{"formula": "tetragonal Ti2W8Mn5(201) surface", "sg": "P42/mnm", "xc": "r²SCAN", "surface energy per unit area [J/m2]": 3.12}
{"formula": "KNa2LiGe2Si2", "sg": "Pnma", "case": "(101) surface", "xc": "r²SCAN", "surface energy per unit area [J/m2]": 0.32}
{"formula": "monoclinic Cr2Se2S(10-1) surface", "sg": "P21/m", "xc": "r²SCAN+rVV10", "surface energy per unit area [J/m2]": 0.47}
{"formula": "cubic Ti3MnFe2N(100) surface", "sg": "F-43m", "xc": "r²SCAN", "surface energy per unit area [J/m2]": 2.78}
{"formula": "Ba2Sr3Si7", "sg": "P-62m", "case": "(30-31) surface", "xc": "r²SCAN", "surface energy per unit area [J/m2]": 0.74}
{"formula": "tetragonal MnFe8(210) surface", "sg": "I4/mmm", "xc": "r²SCAN", "surface energy per unit area [J/m2]": 2.51}
{"formula": "cubic Fe7Ge(211) surface", "sg": "Fm-3m", "xc": "r²SCAN+rVV10", "surface energy per unit area [J/m2]": 2.52}
{"formula": "Mn2NiAu", "sg": "I4/mmm", "case": "(213) surface", "xc": "r²SCAN", "surface energy per unit area [J/m2]": 1.65}
{"formula": "tetragonal Tl2RaGeTe4(110) surface", "sg": "I-42m", "xc": "r²SCAN", "surface energy per unit area [J/m2]": 0.15}
{"formula": "orthorhombic Ti4CrMnInAl(010) surface", "sg": "Pmm2", "xc": "r²SCAN", "surface energy per unit area [J/m2]": 1.83}
{"formula": "LiRhSn", "sg": "P63/mmc", "case": "(10-10) surface, another cut", "xc": "r²SCAN", "remark": "perhaps lowered by a distortion", "surface energy per unit area [J/m2]": 1.13}
{"formula": "Mn3Co4Ge", "sg": "P4/mmm", "case": "(113) surface", "xc": "r²SCAN", "surface energy per unit area [J/m2]": 2.24}
{"formula": "orthorhombic NbCr2C2(023) surface", "sg": "Cmcm", "xc": "r²SCAN", "surface energy per unit area [J/m2]": 1.98}
{"formula": "rhombohedral Sb2Te3(01-12) surface", "sg": "R-3m", "xc": "r²SCAN+rVV10", "surface energy per unit area [J/m2]": 0.43}
{"formula": "GeI2", "sg": "Fd-3m", "case": "(111) surface", "xc": "r²SCAN", "remark": "may be polar", "surface energy per unit area [J/m2]": 0.24}
{"formula": "tetragonal ThMn2B2(001) surface", "sg": "I4/mmm", "xc": "r²SCAN", "remark": "perhaps lowered by a distortion", "surface energy per unit area [J/m2]": 2.24}
{"formula": "trigonal Cr2Ru3Al(01-11) surface", "sg": "P-3m1", "xc": "r²SCAN", "surface energy per unit area [J/m2]": 2.65}
{"formula": "half-Heusler TiNiGe(331) surface", "sg": "F-43m", "case": "treated as non-magnetic", "xc": "r²SCAN", "remark": "may be polar", "surface energy per unit area [J/m2]": 2.41}
{"formula": "tetragonal Co3Ga(103) surface", "sg": "P4/mmm", "xc": "r²SCAN", "surface energy per unit area [J/m2]": 2.01}
{"formula": "tetragonal Co4Rh(121) surface", "sg": "I4/m", "xc": "r²SCAN", "surface energy per unit area [J/m2]": 2.20}
{"formula": "orthorhombic KCuHfS3(130) surface", "sg": "Cmcm", "xc": "r²SCAN", "surface energy per unit area [J/m2]": 0.43}
{"formula": "rhombohedral Rb2HgP(01-12) surface", "sg": "R-3m", "xc": "r²SCAN", "remark": "may be polar", "surface energy per unit area [J/m2]": 0.28}
{"formula": "orthorhombic NaYAu2As2(011) surface", "sg": "Pnnm", "xc": "r²SCAN+rVV10", "surface energy per unit area [J/m2]": 0.96}
{"formula": "post-aragonite CaCO3", "sg": "Pmmn", "case": "(102) surface", "measured": "CaCO3 (R-3c): surface energy 0.23 J/m² (single crystal, solid-vapour)", "xc": "r²SCAN", "remark": "perhaps lowered by a distortion", "surface energy per unit area [J/m2]": 0.29}